formula & space group & method & threshold energy for direct absorption of 1 per micrometer [eV] & computed blueshift of the absorption onset from the bandgap [eV] & threshold energy for direct absorption of 10 per micrometer [eV] & direct contribution to the absorption coefficient at 589 nm [per μm] & maximum theoretical PV efficiency for a 0.5-micrometer-thick absorber (direct absorption only) [%] \\
\hline
CdI2-type magnesium diiodide & P$\bar{3}$m1 & r²SCAN shifted to the HSE06 gap + SOC & 4.48 & 0.35 & 5.09 & 0.00 & 0.0 \\